crystal; space group; functional; remark; net magnetization [μB/atom]
Hf3Ni2; P4/mbm; r2SCAN; -; 0.0
Eu3(BO3)2; C2/m; r2SCAN; -; 1.9
monoclinic LiIO4; P2_1/c; rev-vdW-DF2; -; 0.0
trigonal Hf4TiN4Cl; P-3m1; PBE; -; 0.0
monoclinic Li2Ti6O13; C2/m; r2SCAN; -; 0.0
orthorhombic LiF; Amm2; r2SCAN; -; 0.0
Sr3Al2Te2O12; P-4m2; r2SCAN; -; 0.0
HgGa2O2Se2; P21; r2SCAN; -; 0.0
monoclinic NbNi2B2; C2/m; PBE; -; 0.0
LaCoIrSi2; I-4m2; PBE; -; 0.0
LiBeBO3; P21; r2SCAN; -; 0.0
monoclinic Cs2LiCr3F10; C2/m; r²SCAN+U; the magnetic order is undecided; 0.2